Calculated properties

| compound | space group | system | functional | remark | result |
|---|---|---|---|---|---|
| Ge(100)-2×1 with the dangling bond of every dimer atom saturated by one H | - | etch step (*Ge)2GeI2 + HI(g) → (*Ge)GeI3 + *GeH (HI breaking the Ge-Ge back bond; once the site has reacted with 1 HI), simulation box with 1.28 nm² in-plane area | r²SCAN+rVV10 | its k-points omit Γ, so the gap may be too wide | theoretical initial thin-slab band gap including surface states 1.49 eV; theoretical gap between the highest occupied and lowest unoccupied levels of the thin slab at the TS, including surface states 0.70 eV; theoretical thin-slab band gap including surface states with the products adsorbed 1.11 eV |
| arsenic at the Σ3 (111)[1-10] symmetric tilt grain boundary in fcc copper | - | solute on the Cu site 2.1 Å away from the interface plane, boundary area of 0.66 nm² per solute atom | DFT (r2SCAN) | this method missed its lab check | energy change on moving the solute from a substitutional site in bulk Cu to the segregation site 0.00 eV |
| Si | Fd-3m | Be interstitial at the 30° Shockley partial dislocation, Burgers vector 1/6⟨112⟩, line along ⟨110⟩, glide plane (111), core structure: glide set, with its core atoms paired along the line, one defect per 15.4 Å of line | HSE06 on r²SCAN geometries | the same calculation in r2SCAN missed its lab check | binding energy to the dislocation (positive = attractive) at a Fermi level 0.16 eV above the VBM 0.48 eV; binding energy to the dislocation (positive = attractive) at a Fermi level 1.11 eV above the VBM 1.28 eV |
| Pt(CH3)2(CO)2* on Si-terminated PtSi(011) (b < a < c) at a preadsorbed Si coverage of 15.8 nm⁻² | - | slab area 1.58 × 10⁻¹⁴ cm² per cell | rev-vdW-DF2 | the surface itself rearranges; the search may have missed a lower arrangement of the layer | shortest Pt–Si bond length between adsorbate and surface 2.47 Å; max. Pt-C bond length (adsorbate) 2.12 Å; C-O bond length of the adsorbed species 1.15 Å |
| Zr-doped Sr4Ti3O10 (Ruddlesden-Popper phase, 2 Ti replaced per 2 formula units) | - | lowest-energy arrangement among those sampled, no residual stress, space group P21/c, a ≤ b on the ideal RP lattice, single domain, 0 K, constant-strain conditions | DFT (LDA) | the same calculation in r2SCAN+rVV10 missed its lab check; the Ruddlesden-Popper cell can't hold tilts that may lower it | ΔD/(ε0 ΔE) along b between E = ±1 MV/cm 132; field-induced polarization along b at 1 MV/cm 11.63 μC cm⁻²; energy storage density at 1 MV/cm along b 5.05 J/cm³ |
| the reaction Al(CH3CH(CH2)CH3)(CH2CHCH2)* → Al(CH3CH(CH2)CH3)* + CH2CHCH2* on Al-terminated Ni2Al3(10-11) | - | - | rev-vdW-DF2 | the saddle has no imaginary mode on a rigid slab; the barrier may be too low, as DFT didn't follow the whole path | Al-C bond length in the transition state (breaking bond) 2.88 Å; net atomic Bader charges summed over the adsorbate in the transition state -1.75 e; zero-point vibrational energy correction to the forward reaction barrier 0.01 eV |
| amorphous In2O3 | - | O atom (bonded to 4 In; 2.93 Å from the defect) at an O vacancy with one H 2.6 Å away (charge -1; as H on metal; the missing O was bonded to 4 In; the metals nearest to the vacant site are In at 1.8 Å, In at 2.1 Å, In at 2.3 Å, In at 3.0 Å and In at 3.9 Å) | DFT (r2SCAN) | not checked against measurements; a learned potential made the glass; it may ionize in a larger cell; metals trap two of the electrons, and in HSE06 such forms are almost never as stable as charge +1; without the cell's charged background, about 0.2 eV higher per unit of positive charge; with the core hole its sign may differ | initial-state O 1s core-level binding energy shift relative to the O average in the defect-free film 0.26 eV; O 1s binding energy shift in the initial-state approximation, relative to the same atom without the defect -0.03 eV |
| hafnium zirconium oxide (HfZrO4) | Pc | N_{i} defect, net spin moment: 1 μB for charge +2, 0 μB for charge +1, metastable defect configuration for charge +1 | hybrid DFT (HSE06) | such barriers missed their lab check, and real ones can be far lower | Eb (Marcus), electron capture, q = +2 0.92 eV |
| hydroxylated monoclinic HfO2 (-111) facet with 2.3 terminal OH and 2.3 μ-OH groups per nm² | - | C atom (bonded to 2 H and 2 F) of intact adsorbed CH2F2, 0.76 nm⁻² coverage | HSE06 ΔSCF on r²SCAN+rVV10 geometries | not checked against measurements; less sure, as electrons probably drifted into a level that the hole pulls down | binding-energy shift ΔEB of the C 1s level from that of C bound to 2 H and 2 F in gaseous CH2F2 -1.09 eV |
| α-BeO | - | B_{O} defect, charge state -3 | hybrid DFT (HSE06) | - | B self-force constant along the softest principal axis 27.6 eV/Å²; on-site IFC of B (intermediate axis) 35.4 eV/Å²; on-site force constant of B along the stiffest direction 35.4 eV/Å² |
| reactant complex of the gas-phase ligand exchange Pt(acac)2 + AlI3 → Pt(acac)I + Al(acac)I2 | - | singlet; acac: acetylacetonate | ωB97X-D3(BJ) | - | distance between the Pt and O atoms whose bond is broken in the reaction 2.02 Å; Mayer bond order (MBO) of the Pt–O bond cleaved during the reaction 0.92; distance between the Al and I atoms whose bond is broken in the reaction 2.48 Å; Mayer bond order (MBO) of the Al–I bond cleaved during the reaction 1.10; d(Pt–I) for the bond formed by the reaction 3.48 Å; platinum-iodine bond order from Mayer analysis for the bond that the reaction forms 0.08 |
| wurtzite AlN | - | Zn_{Al}-Ge_{Al} pair, charge -1, spin 1/2, about C1 symmetry, nucleus: Zn with 4 N at 2.01 to 2.06 Å, part of the defect, 3.24 Å from the atom with the most spin | hybrid DFT (HSE06) | this charge is never the stable one; the isotropic part lacks core polarization | a_iso(⁶⁷Zn) 0.22 MHz; ⁶⁷Zn dipolar hyperfine coupling T (A∥ = a_iso + 2T) 0.06 MHz |
| interstitial C near the interface of SiO2 on 4H-SiC(11-20) | - | 6.3 Å into the 4H-SiC from interface 2, bonded to 1 C + 2 Si at charge +2, bonded to 1 C + 3 Si at charge -2, Fermi level at the VBM of 4H-SiC, against graphite | HISS | one site in one model; not checked against measurements | defect formation energy in charge state +2 3.73 eV; defect formation energy in charge state +1 4.78 eV; defect formation energy in charge state 0 6.59 eV; defect formation energy in charge state -1 9.47 eV; defect formation energy in charge state -2 12.73 eV |
| aqueous cleavage of the Si-O bond of SiF-O at a bridgehead of the cage Si(OSiH2O)3SiH (a cluster model of SiO2) by F⁻ | - | associative pathway, 3 additional explicit waters, etchant concentration 1 mol/L | ωB97M-V/C-PCM//B3LYP-D4 | this method missed its lab check; the change with temperature is unreliable | lg(k/s⁻¹) per bond from Eyring theory at 80 °C and c(etchant) = 1 mol/L 4.0 |
| the reaction Al(CH3)2Br* → Al(CH3)2* + Br* on Al-terminated D023-ZrAl3(110) | - | - | RPBE//rev-vdW-DF2 | this method puts whole depositions too far uphill | energy change of the surface reaction, each species adsorbed on its own -0.12 eV |
| antipolar Pbca ZrO2 co-doped with 3.12% La on the cation sublattice and 1.56% H on the anion sublattice | - | zero stress, one Zr31LaO63H special quasirandom structure (SQS) | DFT (LDA) | not checked against measurements | shortest lattice parameter of the pseudocubic cell 5.004 Å; intermediate-length cell edge in the pseudocubic setting 5.049 Å; long-axis lattice parameter of the pseudocubic cell 5.219 Å |